Computed values

ZrHfP₂ICl, freestanding sheet by r2SCAN (remark: doubtful: it includes the strain energy of another functional's geometry) → mixing energy relative to isostructural HfZrP₂Cl₂ and HfZrP₂I₂ sheets 1.653 meV/atom